## H:Si(110) surface, reaction Ga(CH3)3(g) + H* → Ga(CH3)2* + CH4(g) (exchange with a surface group; the two bonds swap partners) at a surface Si atom, periodic cell with a 1.25 nm² cross section
r2SCAN+rVV10 results
remark: its k-points omit Γ, so the gap may be too wide
E_LUMO of the reacted slab vs. vacuum (any gas-phase product removed): -3.07 eV